TiHfSi2 [Pmmm]
functional: SCAN
ΔEf: -0.47 eV per atom

trigonal Ga₃PAs₂ [P3m1]
functional: PET-OMat-S (machine-learned potential)
ΔEf: -0.35 eV per atom